DFT-r2SCAN gives S substituting for Co at the Σ9 (221)[1-10] symmetric tilt grain boundary in fluorite CoSi2 (one solute atom per 1.27 nm²) (remark: not checked against measurements) a segregation energy from a substitutional site in bulk CoSi2 (negative if bound) (most stable site) of 0.02 eV.
DFT-r2SCAN predicts that As substituting for Si at the coincidence interface of Si-terminated CoSi2(111) with Ta-terminated WC-type TaN(0001) (substituting on the most open Si site, one solute atom per 0.86 nm², matched at 7:12 surface cells, rotated by 10.9°, TaN strained by -2.2% and -2.2%) (remark: not checked against measurements; an idealized interface, with no sites tried inside the TaN) has a segregation energy from a substitutional site in bulk CoSi2 (negative if bound) of -0.41 eV.
DFT-PBEsol predicts that Co substituting for Si at the coincidence interface of Si-terminated CoSi2(111) with Ti(0001) (one antisite atom per 0.86 nm², matched at 7:12 surface cells, rotated by 10.9°, Ti strained by -2.2% and -2.2%) (remark: not checked against measurements; an idealized interface, with no sites tried inside the Ti; the partner has distorted; the interface was relaxed in a higher electronic state) has a segregation energy from a substitutional site in bulk CoSi2 (negative if bound) (most stable site) of -0.23 eV.
DFT-r2SCAN gives Si-site Cu at the coincidence heterointerface of CoSi2(111) (Si termination) with Si3N4(0001) (β phase) (substituting for Si 0.7 Å from the interface plane, one solute atom per 0.49 nm², matched at 4:1 surface cells, rotated by 0°, Si3N4 strained by -1.2% and -1.2%) (remark: not checked against measurements; an idealized interface, with no sites tried inside the Si3N4) a segregation energy from a substitutional site in bulk CoSi2 (negative if bound) of 0.05 eV.
RPBE gives Cl substituting for Co at the coincidence interface of Si-terminated CoSi2(111) with Ru(0001) (interfacial solute density of one atom per 0.86 nm², 7:13 surface cells in coincidence at 5.2°, ruthenium layer strained by 2% and 2%) (remark: not checked against measurements; an idealized interface, with no sites tried inside the Ru) a segregation energy from a substitutional site in bulk CoSi2 (negative if bound) (most stable site) of -1.01 eV.
RPBE predicts that S substituting for Co at the coincidence interface of Si-terminated CoSi2(111) with Si-terminated 3C-SiC(111) (one solute atom per 1.10 nm², matched at 9:13 surface cells, rotated by 13.9°, SiC strained by 1.5% and 1.5%) (remark: not checked against measurements; an idealized interface, with no sites tried inside the SiC) has a segregation energy from a substitutional site in bulk CoSi2 (negative if bound) (most stable site) of -0.60 eV.
DFT-r2SCAN predicts that Cl substituting for Co at the coincidence interface of Si-terminated CoSi2(111) with bcc Ta(110) (substituting on the most open Co site, one solute atom per 1.22 nm², matched at 5:8 surface cells, rotated by 24.7°, Ta strained by 0.5% and -1.5%) (remark: not checked against measurements; an idealized interface, with no sites tried inside the Ta; the solute relaxes over 1 Å off that site) has a segregation energy from a substitutional site in bulk CoSi2 (negative if bound) of -0.84 eV.